Q: What does r2SCAN give for B5C2N5 (0 1 0) (space group Cm, #8)?
A: The surface energy is 3.75 J/m².

Q: What does r2SCAN give for the (0 0 1) surface of ZrPdAu2 intermetallic (space group Pmmn, #59)?
A: The surface energy is 1.41 J/m².

Q: What does r2SCAN+rVV10 give for the (1 0 1) surface of zinc gold tin sulfide ZnAu2SnS4 (space group I-4, #82)?
A: The surface energy is 0.26 J/m².

Task: estimate the r2SCAN+rVV10 result for La3Te3S (11-20) (space group R3c, #161).
Answer: surface energy 0.66 J/m²